Formula & Space group & Case & Method & Vacuum work function [eV] \\
\hline
Ba8CuGa2 & C2/m & (110) surface, 10.8 Å film & hybrid DFT (HSE06) & 2.21 \\
Sc$_{3}$Sb$_{2}$S & P-3m1, no. 164 & (11-20) surface plane, 5.9 Å thick film & DFT-PBEsol & 4.06 \\
Ni2AgSn & - & (100) film, about 9 Å thick ({0001} on the underlying hexagonal axes) & DFT (r2SCAN) & 4.67 \\
Mg6MnGa2 & - & (10-10) film, about 14 Å thick (on the ordered crystal's own axes), with Sn for the outermost Ga & BEEF-vdW & 4.06 \\
HfAuN & - & (010) film, about 10 Å thick (on the ordered crystal's own axes), with Ag for the outermost Au & DFT (r2SCAN) & 3.65 \\
intermetallic Fe$_{2}$Pt & - & slab model of the (001) surface, thickness ≈ 11 Å, Cu substituted for the outermost Fe & DFT-PBEsol & 4.85 \\
WCrB$_{2}$ (tungsten chromium boride) & I4$_{1}$md, no. 109 & (110) surface plane, 4.3 Å thick film & DFT (r2SCAN) & 4.84 \\
BaMgAu & P4/nmm & (101) surface, 11.9 Å film & WC & 3.33 \\